Ag2F8PdSn (space group P-1) / r²SCAN / shear modulus 8.2 GPa / Young's modulus 22.6 GPa / Poisson's ratio σ 0.38 / volumetric mass density 5.40 g/cm^3 / bulk modulus 29.1 GPa / elastic anisotropy index Aᵁ 12
Co3Ir2Pt2 (space group C2/m) / r²SCAN / shear modulus 111 GPa / Young's modulus 289 GPa / Poisson's ratio σ 0.31 / volumetric mass density 16.9 g/cm^3 / bulk modulus 249 GPa / elastic anisotropy index Aᵁ 0.97